Computed values

1. MoS2, sheet: PW91 IP 5.99 eV
2. Ga3P2As in I-4m2, tetragonal, (100) surface plane, d_slab = 3.9 Å: LDA IP 5.45 eV